* In₂BaCs₂Br₆ [C2/m]: r2SCAN+rVV10 m* of holes at 10° from the normal to (100) 0.59 mₑ, effective hole mass along a direction tilted 10° from the c axis 4.7 mₑ, hole mass along the b-axis 4.8 mₑ
* SnRh₄Fe₃ [P4/mmm]: DFT-r2SCAN average Fe Bader charge 0.70 e, average Rh Bader charge -0.68 e, average Sn Bader charge 0.65 e